{"formula": "a-HfO2 slab with 6.7 surface OH per nm²", "case": "H2 adsorbed on a full inhibitor layer of trimethoxy(propyl)silane (bound by Si(nPr)(OMe)3 + H* → SiC5H13O2* + CH4O; 2.5 per nm²), 1.19 nm² supercell, gas pressure 10 Pa", "xc": "transition-state theory on r²SCAN+rVV10", "remark": "this method missed its lab check on layers' densities and losses; one patch of a glass that a learned potential made; the reference surface relaxed to a lower form", "log10 θeq of the intact molecule at 250 °C, neglecting reactions": -6.8}